Simulation summary

When monoclinic NbTaBaO6 (space group Cm, No. 8) (-0.75% uniaxial strain along [001]) is calculated with r²SCAN (remark: without LO-TO splitting), the highest-frequency Γ mode without LO–TO splitting is 852 cm-1.

We ran mBEEF on orthorhombic Ir3Ru (space group Fmmm, No. 69) and found that its density of states within about 0.4 eV of the Fermi energy is 0.849 states/eV per atom.

We ran GGA-PBEsol on cubic Hf3MgAs4 (space group Pm-3m, No. 221) and found that its VRH Poisson's ratio is 0.258, its polycrystalline longitudinal sound velocity is 4.753 km/s, its aggregate shear-wave velocity V_S is 2.715 km/s and its θ_D from the mean sound velocity is 333.9 K.

We ran HSE on Zr2Pt2GaSb (space group I-42d) (at 2 GPa) and found that its calculated minimum vertical band gap is 1.454 eV.

When monoclinic Pt2K4S2TeSe (space group Cm, No. 8) is calculated with r²SCAN, the shear modulus (VRH average) is 16.04 GPa, the Young's modulus (Voigt–Reuss–Hill average) is 41.45 GPa, the VRH Poisson's ratio is 0.292, the polycrystalline longitudinal sound velocity is 3.302 km/s and the aggregate shear-wave velocity V_S is 1.788 km/s.

We ran TASK on cubic HgRbTlTe (space group F-43m, No. 216) and found that its strong optical absorption onset E_onset at 10 μm⁻¹ is 2.418 eV, its R(589 nm) is 26.71 %, its RI at 589 nm is 3.139, its Im(ñ) at 589 nm is 0.006, its RI at 193 nm is 1.381 and its Im(ñ) at 193 nm is 1.821.

We ran OFR2 on trigonal Mg2CaS3 (space group P-3m1, No. 164) and found that its V/N is 18.8 A^3/atom.

When trigonal Cd2RaSb2 (space group P-3m1, No. 164) (at 2 GPa) is calculated with r²SCAN, the calculated band gap E_g is 0.29 eV.

We ran HSE on VPt (space group P21/m) and found that its calculated band gap E_g is 0.00 eV.

We ran r2SCAN+SOC on cubic Sn2La (space group Fd-3m, No. 227) and found that its V/N is 28.7 A^3/atom.

When YAgAl (space group P-6m2) is calculated with HSE, the calculated band gap E_g is 0.00 eV.

We ran GGA-PBEsol on Li2CdI4 (space group I-42m) and found that its electron effective mass is 0.37 m_0.